With r²SCAN+rVV10, we obtain for Ba2CuAu3Bi4 (P-4m2, #115) a mass per unit volume of 10.5 g/cm^3.

With r²SCAN+rVV10, we obtain for CsRb2Bi2Br9 (P-3m1) a CBM effective mass of 0.40 m₀.